According to r2SCAN+rVV10, the band of the rock of CH3 bonded to C (the 2nd highest in wavenumber of 3 such; 3 modes per cell) at the reacting site before the step O-H* + O-Hf(NEtMe)3* → (O)2Hf(NEtMe)2* + HNEtMe (earlier: Hf(NEtMe)4 binds at O-H and loses NEtMe as HNEtMe) on amorphous SiO₂ surface with 4.1 OH groups per nm² (cell area 1.5 nm²) (remark: one small patch, and a learned potential made the glass) has a weight of the assigned motion in the band of 24 %.